RhTeBr (C2/m) was studied in HSE06+D3, where its mean spacing of the layers equals 5.984 Å. TaPt2S2Se4 (Cm) was studied in r2SCAN+D3(BJ), where its mean spacing of the layers equals 5.705 Å. Pt2Se3Te (Pm) was studied in r2SCAN+D3(BJ), where its mean spacing of the layers equals 5.213 Å. Within r2SCAN+D3(BJ), Hf3Ta2S2Se8 (Cm) is found to have a mean spacing of the layers of 6.198 Å.